DFT results

Formula, Space group, Functional, Bulk modulus [GPa]
Ca2Mg2CuP3, "P63/mmc, #194", DFT-r2SCAN, 68
SnTaS4, "C2/m, #12", r2SCAN+rVV10, 36